{"formula": "SO2 adsorbed on bare Ru(0001)", "case": "coverage 0.99 per nm², intact", "xc": "vdW-DF2", "shortest interfacial S-Ru bond, adsorbate S to substrate Ru [Å]": 2.46}
{"formula": "EtSH adsorbed on bare RuAl(110)", "case": "coverage 1.00 per nm², intact", "xc": "r2SCAN+rVV10", "remark": "at best metastable, as a reacted form is lower in r2SCAN+rVV10", "shortest interfacial S-Ru bond, adsorbate S to substrate Ru [Å]": 2.29, "largest change in S–C bond distance upon adsorption [Å]": 0.020, "largest change in S–H bond distance upon adsorption [Å]": 0.019}